DFT results

## Co3 Fe4 Pd1 in Im3̄m, No. 229, lattice parameters set to Fe₄Co₃Ni values
DFT-PBEsol results
electronic DOS in a window of about ±0.2 eV centered on the Fermi energy: 1.036 states/eV per atom
spin polarization P close to the Fermi level: -71.36 %
VRH shear modulus G: 57.60 GPa
E_Hill: 161.5 GPa
C11: 282.4 GPa
C12: 269.5 GPa

## Mg2 O3 Zn1 in C2/m, No. 12, (001) in-plane biaxial strain of -3%
DFT-PBEsol results
unit-cell edge length a: 9.193 Å
lattice constant b: 4.103 Å
c: 6.078 Å
density: 4.917 g/cm^3
average nearest-neighbor distance ⟨d_NN⟩: 2.051 Å
shortest center-to-vertex distance in the Mg coordination polyhedron: 2.049 Å

## Nowotny–Juza lithium zinc phosphide
MACE-MPA-0 (machine-learned potential) results
VRH shear modulus G: 44.22 GPa
E_Hill: 109.7 GPa
C11: 126.7 GPa
C12: 42.27 GPa
C44: 45.61 GPa
ν_VRH: 0.240

## Bi1 O6 Ru1 Ti2 in R3, No. 146
DFT (LDA) results
remark: doubtful: it includes the strain energy of another functional's geometry
ΔH_f: -2.22 eV/atom

## F6 K1 Na2 V1 in Fm3̄m, No. 225
DFT-PBEsol results
density: 2.532 g/cm^3
average nearest-neighbor distance ⟨d_NN⟩: 2.208 Å
unit-cell edge length a: 8.689 Å
average Na-site bond length (12 nearest neighbors): 3.082 Å

## Cu1 H2 Na1 O2 in C2, No. 5
PBE+D4 results
ΔH_f: -0.94 eV/atom

## Ba1 O2 P1 Ta1 in P4/mmm, No. 123
DFT-r2SCAN results
unit-cell edge length a: 4.176 Å
c: 4.933 Å
density: 7.361 g/cm^3
average nearest-neighbor distance ⟨d_NN⟩: 2.336 Å

## zirconium silicon sulfide in P4/nmm, No. 129, uniaxially strained by +1.6% along [100]
DFT-PBE results
E(ε) − E(0): 2.821 meV atom⁻¹
stress along the uniaxial loading direction (positive for tension): 3.344 GPa

## In4Se3S, sheet
DFT-PBE results
remark: doubtful
VBM depth below vacuum: 6.05 eV

## CoCu2Ga in P4mm
DFT-PBEsol results
ΔH_f: -0.04 eV/atom

## Nb1 Se4 Y1 in P6̄m2, No. 187
PBE+D3(BJ) results
ΔH_f: -0.90 eV/atom

## delta-MoN in P63mc, +2% biaxial strain in the (0001) plane, other dimensions held
DFT-PBE results
average nearest-neighbor distance ⟨d_NN⟩: 2.162 Å
shortest center-to-vertex distance in the Mo coordination polyhedron: 2.149 Å
maximum first-shell bond length around molybdenum: 2.256 Å